Simulation summary

r²SCAN with a full core hole predicts that an O atom (neighbours Ga at 1.83 Å (which has 4 O), Ga at 1.86 Å (5 O), In at 2.16 Å (6 O)) in amorphous indium-gallium oxide (1:1 In:Ga) (defect-free, melt-quenched sample 6, broadened by 1 eV, energy scale aligned to the experimental peak of ZnO) (remark: not checked against measurements; a learned potential made the glass) has an O K-edge absorption intensity at the top of peak 1 of 3 (as a cross section) of 1.09 Mb, an O K-edge XANES peak height (absolute cross section, 2nd of 3 peaks) of 1.00 Mb and an O K-edge XANES peak cross-section (peak 3 of 3) of 0.64 Mb. r²SCAN with half a core hole predicts that an O atom (neighbours Ga at 1.84 Å (which has 4 O), Zn at 2.03 Å (5 O), Zn at 2.04 Å (5 O), Zn at 2.04 Å (4 O)) in amorphous gallium-zinc oxide (1:2 Ga:Zn) (defect-free, melt-quenched sample 1, broadened by 1 eV, energy scale aligned to the experimental peak of ZnO) (remark: not checked against measurements; a learned potential made the glass) has an O K-edge absorption intensity at the top of peak 1 of 2 (as a cross section) of 1.21 Mb and an O K-edge XANES peak height (absolute cross section, 2nd of 2 peaks) of 0.86 Mb.